Calculated properties

r2SCAN+rVV10 gives tetragonal (P42/nmc) HfO2 with La on 6.25% of the cation sites and H on 3.12% of the anion sites (stress-free, one quasi-random Hf30La2O62H2 cell) (remark: not checked against measurements; the tetragonal cell is distorted, and is tetragonal only on average) a K_VRH of 180 GPa and a shear modulus G (VRH) of 47 GPa.

rev-vdW-DF2 predicts that the surface reaction Al(CH3)2Cl(a) → Al(CH3)Cl(a) + CH3(a) on Al-terminated Al3Ti(110) with F preadsorbed at 15.0 atoms nm⁻² (1.4 nm² cell) (remark: this method missed its lab check on clean surfaces' barriers; the surface itself rearranges; the layer rearranges into a higher form than its reference, and a lower one may exist; the layer has a lower arrangement that the search missed; the barrier may be too high, as the path starts above the reactants' lowest state; may include a further rebuilding of the surface) has a reaction barrier measured from the adsorbed reactant of 1.40 eV.

PBEsol ΔSCF on r2SCAN+rVV10 geometries gives a C atom (in C5HF6O2; bonded to 3 F and C; one of 2 alike) of reacted hexafluoroacetylacetone (enol) (split into C5HF6O2 (on Zn) and H (on O)) on hydroxylated hexagonal (wurtzite) ZnO(10-10) with terminal OH at 3.0, bridging OH at 3.0 and H2O at 3.0 per nm² (coverage 0.75 per nm²) (remark: not checked against measurements; other products may be lower) a ΔBE(C 1s) relative to the C bonded to 3 F and C in gaseous hfacH, average of 2 such atoms of -1.73 eV.

RPBE ΔSCF on r2SCAN+rVV10 geometries gives a surface W atom (bonded to 10 W, and to 2 C and Ru of the adsorbate; 0.1 Å above the adsorbate-free surface's top heavy atom) beside intact adsorbed RuCp2 on clean W(110) surface (coverage 0.88 per nm²) (remark: its lab check passed, but had no case like this; partly dissociated, with a bond stretched by over 18%) a binding energy offset of the tungsten 4f7/2 photoemission peak from the substrate's own peak of -0.01 eV.

HISS predicts that a Fe-on-Zr substitution (FeZr) in baddeleyite (ZrO2) (net spin 5 μB at charge -1 and 4 μB at charge -2) (remark: the carrier changes its orbital on the way; from an extrapolated curve; such barriers missed their lab check, and real ones can be far lower) has a classical thermal barrier for electron capture from the 1D configuration-coordinate model, starting charge state -1 of 0.48 eV.

B2GP-PLYP-D3(BJ)//ωB97X-D3(BJ) predicts that electron-impact dissociative ionization of gaseous Pt(OH)(acac) to Pt(OH)⁺ and neutral acac, with 2 electrons leaving (acac: acetylacetonato) (remark: not checked against measurements) has a thermodynamic threshold energy at 0 K of 12.85 eV.

PBEsol on HSE06 geometries predicts that interstitial O (charge -2; 0.4 Å into the amorphous SiO2 from the interface; nearest its centre are O at 0.0 Å, Si at 1.7 Å and Al at 1.9 Å) in a stack of amorphous Al2O3/amorphous SiO2 heterostructure (remark: atoms' shifts narrowly missed their lab check; one small model of the interface; includes a wider rearrangement of the stack; atoms move off their sites; a lower structure may be missing) has a defect-induced initial-state Al 2p core-level shift for one atom 3.3 Å from the defect center of -1.59 eV, a defect-induced initial-state O 1s binding-energy shift for one atom 3.6 Å from the defect center (lower-valued of 2 site types at that distance) of -1.78 eV, an initial-state O 1s core-level shift (CLS) in binding energy due to the defect for a single atom at 3.6 Å from its centre (higher in value of 2 inequivalent sites there) of -1.22 eV and a defect-induced initial-state O 1s core-level shift for one atom 3.7 Å from the defect center of -0.64 eV.

r2SCAN+rVV10 gives a gain peak (mostly the symmetric Si-H stretch of SiH3 bonded to Ge) in the infrared difference spectrum (after less before, reacting groups only, field normal to the surface, 20 cm-1 line width) of the step SiH4(g) → SiH3* + H* (at the two atoms of one dimer (bare Si and bare Ge)) on otherwise hydrogen-saturated 2×1 silicon (001) surface (2.4 nm² cell) (remark: not checked against measurements; the product may have lower forms) a height-matched single-line IR intensity gained per simulation cell of 26 km/mol.

r2SCAN+rVV10 gives the reaction Ni* + 2 Cl* + 2 HNMe2(g) → Ni(NMe2)2(g) + 2 HCl(g) at the added Ni atom (originally bonded to 4 Cl) on NiCl2(10-14) plus one NiCl2 unit (1.44 nm² cell) (remark: this method missed its lab check on which materials etch; its electronic state is in doubt) an overall reaction energy per atom removed of 3.18 eV.

TASK on r2SCAN+rVV10 geometries predicts that the Mo/o-Hf0.5Zr0.5O2/Mo stack in short circuit ((001)-oriented Pca2_1 film, (110)-oriented metal) (8 cation planes thick, ordered alloy, bcc Mo strained to fit the film, abrupt single-domain model, polarization counted from cubic fluorite, with W in place of the metal of the electrode's first plane at its top interface, polarized away from the top interface) (remark: the same calculation in HSE06 missed its lab check) has an electron barrier height for polarization directed away from the interface of 1.83 eV, a Φ_n (P pointing toward the interface) of 1.91 eV, a Φ_p (P pointing away from the interface) of 3.50 eV and a hole Schottky barrier height with polarization pointing toward the interface of 3.43 eV.

harmonic transition-state theory on RPBE//rev-vdW-DF2 predicts that the reaction HF* → F* + H* on Ru/Si-terminated CsCl-type RuSi(110) precovered with 10.3 F per nm² (0.97 nm² cell) (remark: the layer has a lower arrangement that the search missed; the barrier may be too high, as the path starts above the reactants' lowest state; the surface itself rearranges; counts from the reactant's rearranged layer; the top may be too high, as its layer is in a higher form than the reactant's; the search may have missed a lower arrangement of the layer; may include a further rebuilding of the surface; the layer is metastable; a lower path, on which other bonds change too, may exist) has a common logarithm of the reaction probability per surface collision from the gas phase at 300 °C, layer blocking not included of -17.7.

r²SCAN predicts that Ga on Pt's site at the coherent twin boundary on (111) in Pt [Fm-3m] (remark: not checked against measurements) has a segregation energy at the site closest to the fault plane (negative = bound) of 0.013 eV and a minimum segregation energy among sites near the fault, negative if attractive of -0.012 eV.